BiBaO$_{2}$Cl (Cmcm) by r2SCAN+rVV10 => ΔE$_{f}$ -2.31 eV per atom
LiMgCdIn (Pmn21) by r²SCAN => ΔE$_{f}$ -0.23 eV per atom
Sr$_{3}$SiO (C222$_{1}$) by HSE06 => ΔE$_{f}$ -1.33 eV per atom
Li$_{2}$Sb (P$\bar{6}$2c) by r²SCAN => ΔE$_{f}$ -0.67 eV per atom
InPS4 (I-4) by rev-vdW-DF2 => ΔE$_{f}$ -0.39 eV per atom
ScCl3 (P63/mcm) by r²SCAN => ΔE$_{f}$ -2.37 eV per atom [lab value: ScCl3 (rhombohedral, R-3): formation enthalpy = -918.8 kJ/mol (298 K)]
tetragonal double perovskite WCdSr$_{2}$O$_{6}$ by HSE06 => ΔE$_{f}$ -2.40 eV per atom
Sb2SeI (P-3m1) by rev-vdW-DF2 => ΔE$_{f}$ -0.22 eV per atom
CuSc$_{3}$C (Pm$\bar{3}$m) by r2SCAN+rVV10 => ΔE$_{f}$ -0.35 eV per atom
ReRbO$_{4}$ (I4$_{1}$/amd) by r²SCAN => ΔE$_{f}$ -2.02 eV per atom [lab value: ReRbO4 (I41/a): formation enthalpy = -1102.9 kJ/mol (298 K)]
BaCsP (P6$_{3}$/mmc) by r2SCAN+rVV10 => ΔE$_{f}$ -0.87 eV per atom
PbCa$_{3}$S (Pm$\bar{3}$m) by r²SCAN => ΔE$_{f}$ -1.27 eV per atom
NbTaMgO$_{6}$ (P2$_{1}$/c) by r²SCAN => ΔE$_{f}$ -3.07 eV per atom
NiLaH$_{3}$ (Pm$\bar{3}$m) by r²SCAN => ΔE$_{f}$ -0.48 eV per atom
Rh$_{5}$Sr$_{2}$B$_{4}$ (Fmmm) by r²SCAN => ΔE$_{f}$ -0.64 eV per atom
InCu$_{2}$Y (P6$_{3}$/mmc) by r²SCAN => ΔE$_{f}$ -0.36 eV per atom